Within a collision-limit estimate on CCSD(T)//PBE0-D3(BJ), the gas-phase reaction ZrCpF3 → ZrCpF2 + F (remark: not checked against measurements) is found to have a log₁₀ of the upper-bound high-pressure-limit rate coefficient in s⁻¹ at 200 °C of -50.4, a log₁₀ of the upper-bound high-pressure-limit rate coefficient in s⁻¹ at 300 °C of -38.5 and a log₁₀ of the upper-bound high-pressure-limit rate coefficient in s⁻¹ at 400 °C of -30.1.
Within a collision-limit estimate on PBE0-D3(BJ), the gas-phase reaction Ru(allyl)2 → Ru(allyl) + allyl (remark: not checked against measurements; a ground state's spin is unsure) is found to have a log₁₀ of the upper-bound high-pressure-limit rate coefficient in s⁻¹ at 200 °C of -13.4, a log₁₀ of the upper-bound high-pressure-limit rate coefficient in s⁻¹ at 300 °C of -7.6 and a log₁₀ of the upper-bound high-pressure-limit rate coefficient in s⁻¹ at 400 °C of -3.5.
Within a collision-limit estimate on PBE0-D3(BJ), the gas-phase reaction GeCl3(Me-amd) → GeCl2(Me-amd) + Cl (Me-amd: N,N'-dimethylacetamidinato) (remark: not checked against measurements) is found to have a log₁₀ of the upper-bound high-pressure-limit rate coefficient in s⁻¹ at 200 °C of -22.0, a log₁₀ of the upper-bound high-pressure-limit rate coefficient in s⁻¹ at 300 °C of -15.1 and a log₁₀ of the upper-bound high-pressure-limit rate coefficient in s⁻¹ at 400 °C of -10.2.
Within a collision-limit estimate on PBE0-D3(BJ), the gas-phase reaction PMe2(vinyl) → PMe2 + vinyl (remark: not checked against measurements) is found to have a log₁₀ of the upper-bound high-pressure-limit rate coefficient in s⁻¹ at 200 °C of -18.0, a log₁₀ of the upper-bound high-pressure-limit rate coefficient in s⁻¹ at 300 °C of -11.6 and a log₁₀ of the upper-bound high-pressure-limit rate coefficient in s⁻¹ at 400 °C of -7.0.
Within a collision-limit estimate on CCSD(T)//PBE0-D3(BJ), the gas-phase reaction Hf(MeCp)(NH2)3 → Hf(MeCp)(NH2)2 + NH2 (remark: not checked against measurements) is found to have a log₁₀ of the upper-bound high-pressure-limit rate coefficient in s⁻¹ at 200 °C of -28.0, a log₁₀ of the upper-bound high-pressure-limit rate coefficient in s⁻¹ at 300 °C of -19.9 and a log₁₀ of the upper-bound high-pressure-limit rate coefficient in s⁻¹ at 400 °C of -14.2.
the gas-phase reaction Mo(NtBu)2Et2 → Mo(NtBu)2Et + Et was studied in a collision-limit estimate on PBE0-D3(BJ) (remark: not checked against measurements), where its log₁₀ of the upper-bound high-pressure-limit rate coefficient in s⁻¹ at 200 °C equals -8.0, its log₁₀ of the upper-bound high-pressure-limit rate coefficient in s⁻¹ at 300 °C equals -3.1 and its log₁₀ of the upper-bound high-pressure-limit rate coefficient in s⁻¹ at 400 °C equals 0.3.
Within a collision-limit estimate on ωB97M-V//PBE0-D3(BJ), the gas-phase reaction ZrI3 → ZrI2 + I (remark: not checked against measurements; a ground state's spin is unsure) is found to have a log₁₀ of the upper-bound high-pressure-limit rate coefficient in s⁻¹ at 200 °C of -21.2, a log₁₀ of the upper-bound high-pressure-limit rate coefficient in s⁻¹ at 300 °C of -14.5 and a log₁₀ of the upper-bound high-pressure-limit rate coefficient in s⁻¹ at 400 °C of -9.8.
the gas-phase reaction Bi(NMe2) → Bi + NMe2 was studied in a collision-limit estimate on ωB97M(2)//PBE0-D3(BJ) (remark: not checked against measurements; a ground state's spin is unsure), where its log₁₀ of the upper-bound high-pressure-limit rate coefficient in s⁻¹ at 200 °C equals -0.5, its log₁₀ of the upper-bound high-pressure-limit rate coefficient in s⁻¹ at 300 °C equals 2.3 and its log₁₀ of the upper-bound high-pressure-limit rate coefficient in s⁻¹ at 400 °C equals 4.3.
Within a collision-limit estimate on CCSD(T)//PBE0-D3(BJ), the gas-phase reaction Si(CH2Ph)Cl3 → SiCl3 + CH2Ph (remark: not checked against measurements) is found to have a log₁₀ of the upper-bound high-pressure-limit rate coefficient in s⁻¹ at 200 °C of -17.7, a log₁₀ of the upper-bound high-pressure-limit rate coefficient in s⁻¹ at 300 °C of -11.1 and a log₁₀ of the upper-bound high-pressure-limit rate coefficient in s⁻¹ at 400 °C of -6.5.
Within a collision-limit estimate on CCSD(T)//PBE0-D3(BJ), the gas-phase reaction Ti(OMe)4(NHMe2) → Ti(OMe)4 + HNMe2 (remark: not checked against measurements) is found to have a log₁₀ of the upper-bound high-pressure-limit rate coefficient in s⁻¹ at 200 °C of 11.2 and a log₁₀ of the upper-bound high-pressure-limit rate coefficient in s⁻¹ at 300 °C of 12.5.
Within a collision-limit estimate on ωB97M(2)//PBE0-D3(BJ), the gas-phase reaction ZrCp(OEt)3 → ZrCp(OEt)2 + OEt (remark: not checked against measurements) is found to have a log₁₀ of the upper-bound high-pressure-limit rate coefficient in s⁻¹ at 200 °C of -29.1, a log₁₀ of the upper-bound high-pressure-limit rate coefficient in s⁻¹ at 300 °C of -20.4 and a log₁₀ of the upper-bound high-pressure-limit rate coefficient in s⁻¹ at 400 °C of -14.3.
Within a collision-limit estimate on r²SCAN-D4//PBE0-D3(BJ), the gas-phase reaction WCl5(NHMe2) → WCl5 + HNMe2 (remark: not checked against measurements; spin-orbit coupling is treated only roughly) is found to have a log₁₀ of the upper-bound high-pressure-limit rate coefficient in s⁻¹ at 200 °C of 5.3, a log₁₀ of the upper-bound high-pressure-limit rate coefficient in s⁻¹ at 300 °C of 7.5 and a log₁₀ of the upper-bound high-pressure-limit rate coefficient in s⁻¹ at 400 °C of 9.1.
the gas-phase reaction RhCp(CO)(NMe3) → RhCp(NMe3) + CO was studied in a collision-limit estimate on r²SCAN-D4//PBE0-D3(BJ) (remark: not checked against measurements), where its log₁₀ of the upper-bound high-pressure-limit rate coefficient in s⁻¹ at 200 °C equals -7.9, its log₁₀ of the upper-bound high-pressure-limit rate coefficient in s⁻¹ at 300 °C equals -3.1 and its log₁₀ of the upper-bound high-pressure-limit rate coefficient in s⁻¹ at 400 °C equals 0.2.
the gas-phase reaction NbF5(thf) → NbF5 + THF (thf: tetrahydrofuran) was studied in a collision-limit estimate on ωB97M(2)//PBE0-D3(BJ) (remark: not checked against measurements), where its log₁₀ of the upper-bound high-pressure-limit rate coefficient in s⁻¹ at 200 °C equals 5.7, its log₁₀ of the upper-bound high-pressure-limit rate coefficient in s⁻¹ at 300 °C equals 7.9 and its log₁₀ of the upper-bound high-pressure-limit rate coefficient in s⁻¹ at 400 °C equals 9.4.
the gas-phase reaction Co(dmp)2 → Co(dmp) + dmp (dmp: 3-dimethylaminopropyl) was studied in a collision-limit estimate on ωB97M-V//PBE0-D3(BJ) (remark: not checked against measurements; a ground state's spin is unsure), where its log₁₀ of the upper-bound high-pressure-limit rate coefficient in s⁻¹ at 200 °C equals -10.9, its log₁₀ of the upper-bound high-pressure-limit rate coefficient in s⁻¹ at 300 °C equals -5.0 and its log₁₀ of the upper-bound high-pressure-limit rate coefficient in s⁻¹ at 400 °C equals -0.9.
Within a collision-limit estimate on r²SCAN-D4//PBE0-D3(BJ), the gas-phase reaction GaMe2(OSiH3) → GaMe(OSiH3) + Me (remark: not checked against measurements) is found to have a log₁₀ of the upper-bound high-pressure-limit rate coefficient in s⁻¹ at 200 °C of -13.9, a log₁₀ of the upper-bound high-pressure-limit rate coefficient in s⁻¹ at 300 °C of -8.4 and a log₁₀ of the upper-bound high-pressure-limit rate coefficient in s⁻¹ at 400 °C of -4.5.
the gas-phase reaction Cu(acac)(py) → Cu(acac) + pyridine (acac: acetylacetonato, py: pyridine) was studied in a collision-limit estimate on ωB97M-V//PBE0-D3(BJ) (remark: not checked against measurements), where its log₁₀ of the upper-bound high-pressure-limit rate coefficient in s⁻¹ at 200 °C equals 4.5, its log₁₀ of the upper-bound high-pressure-limit rate coefficient in s⁻¹ at 300 °C equals 6.9 and its log₁₀ of the upper-bound high-pressure-limit rate coefficient in s⁻¹ at 400 °C equals 8.6.
Within a collision-limit estimate on ωB97M-V//PBE0-D3(BJ), the gas-phase reaction HfPh4 → HfPh3 + Ph (remark: not checked against measurements) is found to have a log₁₀ of the upper-bound high-pressure-limit rate coefficient in s⁻¹ at 200 °C of -22.8, a log₁₀ of the upper-bound high-pressure-limit rate coefficient in s⁻¹ at 300 °C of -15.3 and a log₁₀ of the upper-bound high-pressure-limit rate coefficient in s⁻¹ at 400 °C of -10.0.
the gas-phase reaction SnI4 → SnI3 + I was studied in a collision-limit estimate on r²SCAN-D4//PBE0-D3(BJ) (remark: not checked against measurements), where its log₁₀ of the upper-bound high-pressure-limit rate coefficient in s⁻¹ at 200 °C equals -4.9, its log₁₀ of the upper-bound high-pressure-limit rate coefficient in s⁻¹ at 300 °C equals -1.0 and its log₁₀ of the upper-bound high-pressure-limit rate coefficient in s⁻¹ at 400 °C equals 1.8.
the gas-phase reaction InF3(C2H4) → InF3 + C2H4 was studied in a collision-limit estimate on CCSD(T)//PBE0-D3(BJ) (remark: not checked against measurements), where its log₁₀ of the upper-bound high-pressure-limit rate coefficient in s⁻¹ at 200 °C equals 8.0, its log₁₀ of the upper-bound high-pressure-limit rate coefficient in s⁻¹ at 300 °C equals 9.4 and its log₁₀ of the upper-bound high-pressure-limit rate coefficient in s⁻¹ at 400 °C equals 10.3.
Within a collision-limit estimate on PBE0-D3(BJ), the gas-phase reaction Ti(OH)3 → Ti(OH)2 + OH (remark: not checked against measurements) is found to have a log₁₀ of the upper-bound high-pressure-limit rate coefficient in s⁻¹ at 200 °C of -36.2, a log₁₀ of the upper-bound high-pressure-limit rate coefficient in s⁻¹ at 300 °C of -27.0 and a log₁₀ of the upper-bound high-pressure-limit rate coefficient in s⁻¹ at 400 °C of -20.6.
Within a collision-limit estimate on ωB97M-V//PBE0-D3(BJ), the gas-phase reaction ZrCl2(OiPr)2 → ZrCl(OiPr)2 + Cl (remark: not checked against measurements) is found to have a log₁₀ of the upper-bound high-pressure-limit rate coefficient in s⁻¹ at 200 °C of -38.0, a log₁₀ of the upper-bound high-pressure-limit rate coefficient in s⁻¹ at 300 °C of -28.3 and a log₁₀ of the upper-bound high-pressure-limit rate coefficient in s⁻¹ at 400 °C of -21.6.
Within a collision-limit estimate on ωB97M-V//PBE0-D3(BJ), the gas-phase reaction W(OiPr)5 → W(OiPr)4 + OiPr (remark: not checked against measurements) is found to have a log₁₀ of the upper-bound high-pressure-limit rate coefficient in s⁻¹ at 200 °C of -16.1, a log₁₀ of the upper-bound high-pressure-limit rate coefficient in s⁻¹ at 300 °C of -9.8 and a log₁₀ of the upper-bound high-pressure-limit rate coefficient in s⁻¹ at 400 °C of -5.4.
the gas-phase reaction SeCl(OiPr) → SeCl + OiPr was studied in a collision-limit estimate on CCSD(T)//PBE0-D3(BJ) (remark: not checked against measurements), where its log₁₀ of the upper-bound high-pressure-limit rate coefficient in s⁻¹ at 200 °C equals -8.3, its log₁₀ of the upper-bound high-pressure-limit rate coefficient in s⁻¹ at 300 °C equals -3.6 and its log₁₀ of the upper-bound high-pressure-limit rate coefficient in s⁻¹ at 400 °C equals -0.3.
the gas-phase reaction [Mg(NH2)2]2 → 2 Mg(NH2)2 was studied in a collision-limit estimate on r²SCAN-D4//PBE0-D3(BJ) (remark: not checked against measurements), where its log₁₀ of the upper-bound high-pressure-limit rate coefficient in s⁻¹ at 200 °C equals -9.7, its log₁₀ of the upper-bound high-pressure-limit rate coefficient in s⁻¹ at 300 °C equals -4.7 and its log₁₀ of the upper-bound high-pressure-limit rate coefficient in s⁻¹ at 400 °C equals -1.2.
the gas-phase reaction TiH2 → TiH + H was studied in a collision-limit estimate on PBE0-D3(BJ) (remark: not checked against measurements), where its log₁₀ of the upper-bound high-pressure-limit rate coefficient in s⁻¹ at 200 °C equals -11.8, its log₁₀ of the upper-bound high-pressure-limit rate coefficient in s⁻¹ at 300 °C equals -6.9 and its log₁₀ of the upper-bound high-pressure-limit rate coefficient in s⁻¹ at 400 °C equals -3.5.
Within a collision-limit estimate on ωB97M(2)//PBE0-D3(BJ), the gas-phase reaction GaH2(OtBu) → GaH(OtBu) + H (remark: not checked against measurements) is found to have a log₁₀ of the upper-bound high-pressure-limit rate coefficient in s⁻¹ at 200 °C of -19.8, a log₁₀ of the upper-bound high-pressure-limit rate coefficient in s⁻¹ at 300 °C of -13.4 and a log₁₀ of the upper-bound high-pressure-limit rate coefficient in s⁻¹ at 400 °C of -8.9.
the gas-phase reaction Ir(Me-amd)(CO)2 → Ir(Me-amd)(CO) + CO (Me-amd: N,N'-dimethylacetamidinato) was studied in a collision-limit estimate on ωB97M-V//PBE0-D3(BJ) (remark: not checked against measurements), where its log₁₀ of the upper-bound high-pressure-limit rate coefficient in s⁻¹ at 200 °C equals -10.6, its log₁₀ of the upper-bound high-pressure-limit rate coefficient in s⁻¹ at 300 °C equals -5.5 and its log₁₀ of the upper-bound high-pressure-limit rate coefficient in s⁻¹ at 400 °C equals -2.0.
Within a collision-limit estimate on ωB97M-V//PBE0-D3(BJ), the gas-phase reaction TaCl4Br → TaCl4 + Br (remark: not checked against measurements) is found to have a log₁₀ of the upper-bound high-pressure-limit rate coefficient in s⁻¹ at 200 °C of -12.0, a log₁₀ of the upper-bound high-pressure-limit rate coefficient in s⁻¹ at 300 °C of -7.0 and a log₁₀ of the upper-bound high-pressure-limit rate coefficient in s⁻¹ at 400 °C of -3.5.
Within a collision-limit estimate on PBE0-D3(BJ), the gas-phase reaction [AlH2(OtBu)]2 → 2 AlH2(OtBu) (remark: not checked against measurements) is found to have a log₁₀ of the upper-bound high-pressure-limit rate coefficient in s⁻¹ at 200 °C of -7.9, a log₁₀ of the upper-bound high-pressure-limit rate coefficient in s⁻¹ at 300 °C of -2.8 and a log₁₀ of the upper-bound high-pressure-limit rate coefficient in s⁻¹ at 400 °C of 0.7.
Within a collision-limit estimate on ωB97M(2)//PBE0-D3(BJ), the gas-phase reaction Al(NH2)2(NMe2) → Al(NH2)(NMe2) + NH2 (remark: not checked against measurements) is found to have a log₁₀ of the upper-bound high-pressure-limit rate coefficient in s⁻¹ at 200 °C of -31.1, a log₁₀ of the upper-bound high-pressure-limit rate coefficient in s⁻¹ at 300 °C of -22.5 and a log₁₀ of the upper-bound high-pressure-limit rate coefficient in s⁻¹ at 400 °C of -16.5.
the gas-phase reaction GeMe(OH)3 → Ge(OH)3 + Me was studied in a collision-limit estimate on PBE0-D3(BJ) (remark: not checked against measurements), where its log₁₀ of the upper-bound high-pressure-limit rate coefficient in s⁻¹ at 200 °C equals -18.0, its log₁₀ of the upper-bound high-pressure-limit rate coefficient in s⁻¹ at 300 °C equals -11.6 and its log₁₀ of the upper-bound high-pressure-limit rate coefficient in s⁻¹ at 400 °C equals -7.1.